Calculated properties

At the rVV10 level, boron arsenide (BAs) [#42] shows a volumetric mass density of 3.664 g/cm3, an average nearest-neighbor distance of 1.964 Å, an a-axis length of 3.408 Å, a cell length b of 7.745 Å, a unit-cell edge length c of 5.888 Å and a mean bond length between the As site and its 3 nearest neighbours of 1.965 Å. Experimentally, BAs (F-43m) has a density of 5.22 g/cm³.
According to PBE0, C3Si2Ti [#156] (ε_biax = -4.5% in the (0001) plane) has a calculated E_g (direct) of 2.517 eV.